Task: estimate the AM05 result for ordered FrK2I2Br0.5Cl0.5 [#8] (remark: doubtful: it includes the strain energy of another functional's geometry).
Answer: mixing enthalpy with respect to Cm FrK2I2Br and Cm FrK2I2Cl 0.826 meV atom⁻¹